DFT results

According to DFT-r2SCAN, Ca2Ni3AlGe4 (calcium nickel aluminum germanide) [P-4m2] has a Ca-site V_zz of 1.36 ×10²¹ V/m², an asymmetry parameter of the electric field gradient at Ca of 0.27, an unsigned quadrupole coupling constant (QCC) of Ca of 1.34 MHz, a highest ν_NQR(Ca) of 0.285 MHz, an Al-site V_zz of -0.71 ×10²¹ V/m² and an asymmetry parameter of the electric field gradient at Al of 0.00.